Calculated properties

1. conversion of adsorbed AlH(CH3)2F and adsorbed RhF5 into adsorbed Rh(CH3)F5 and adsorbed AlH(CH3)F on Al/Rh-terminated RhAl(110): RPBE//rev-vdW-DF2 (remark: a pose with a barely broken bond is lower; only an estimate, as no saddle converged) activation energy relative to the separately adsorbed reactants 1.55 eV